Calculated properties

[DFT (r2SCAN)] amorphous InGaZnO_x (In/Ga/Zn molar ratio 2/3/1), 13 O atoms (those within 4 Å of the defect) at an O vacancy holding one H (charge -1; as H on metal; the missing O was bonded to 1 In, 1 Ga and 1 Zn; nearest metals In at 1.8 Å, Zn at 2.1 Å, Ga at 2.3 Å, In at 3.2 Å and In at 3.3 Å) (remark: not checked against measurements; a learned potential made the glass; it may ionize in a larger cell; metals trap two of the electrons, and in HSE06 such forms are almost never as stable as charge +1; includes a lasting rearrangement of the glass; without the cell's charged background, about 0.2 eV higher per unit of positive charge): mean initial-state O 1s binding-energy shift (relative to the same atoms without the defect) = -0.21 eV
[rev-vdW-DF2] α-cristobalite SiO2(101) with 4.9 single silanols per nm², band of the antisymmetric Si-O stretch of O bonded to two Si (one mode per cell) at the reacting site before the step O-SiMe3* + InMe3 → O-InMe2* + SiMe4 (earlier: SiMe3(NMe2) binds at O-H and loses NMe2 as HNMe2), 1.6 nm² cell (remark: not checked against measurements): infrared intensity (per cell, field normal to the surface) = 310 km/mol
[DD-RSH-CAM] InP, nitrogen interstitial defect (N_i) (remark: a lower state may be missing; a charge may not be stable; this method missed its lab check): highest stable charge = 2 e
[ωB97M-V/C-PCM//B3LYP-D4] the aqueous cleavage of the Si-O bond of Si(OH)F2-OSiH3 (a cluster model of SiO2) by HF2⁻, 6 further explicit waters, etchant at 1 mol/L, associative path (remark: this method missed its lab check): Gibbs energy barrier at 25 °C (largest rise from the reactants or any minimum reached first) = 35.5 kJ/mol
[r2SCAN ΔSCF on r2SCAN+rVV10 geometries] uncovered (111) face of aluminum, O atom (in CO; bonded to C) of reacted CO2 (split into O (on Al) and CO (on Al)), coverage 0.91 per nm² (remark: its lab check passed, but had no case like this; other products may be lower): core-level O 1s binding energy (from the Fermi level, calibrated to one measured line) = 532.65 eV
[LAK on r2SCAN geometries] amorphous InGaO_x (In/Ga = 1/5), O atom (bonded to 3 In and 1 Ga; 3.69 Å from the defect) at interstitial H (charge -1; as H on metal; nearest metals Ga at 1.6 Å, In at 2.0 Å, In at 3.3 Å, Ga at 3.4 Å and Ga at 3.5 Å) (remark: such values missed their lab check; a learned potential made the glass; usually not the lowest form at this charge): quadrupole coupling C_Q of ¹⁷O = 2.74 MHz
[DFT (r2SCAN)] amorphous InGaZnO_x (In/Ga/Zn molar ratio 3/2/1), O atom (bonded to 3 In and 1 Zn; 2.63 Å from the defect) at an O vacancy holding one H (charge -1; as H on metal; the missing O was bonded to 4 In; nearest metals In at 1.9 Å, In at 2.1 Å, In at 2.4 Å, In at 2.9 Å and Ga at 3.5 Å) (remark: not checked against measurements; a learned potential made the glass; it may ionize in a larger cell; metals trap two of the electrons, and in HSE06 such forms are almost never as stable as charge +1; without the cell's charged background, about 0.2 eV higher per unit of positive charge; with the core hole its sign may differ): initial-state O 1s binding-energy shift (relative to its element's mean in the defect-free film) = -0.25 eV, initial-state O 1s binding-energy shift (relative to the same atom without the defect) = -0.05 eV
[DFT (PBEsol)] vacancy-compensated Be-doped Pca2₁ HfO2, Be on 3.12% of cation sites and vacancies on 1.56% of O sites, (001) film at 0% biaxial strain, one quasi-random Hf31BeO63 cell, uniform polarization reversal with oxygen crossing the cation planes, through Pbcm (remark: not checked against measurements): switching barrier = 170.3 meV per formula unit, energy of the reversed state relative to the start, with the dopants left in place = 13.6 meV per formula unit, spontaneous polarization (half the charge switched along c) = 70.3 μC/cm²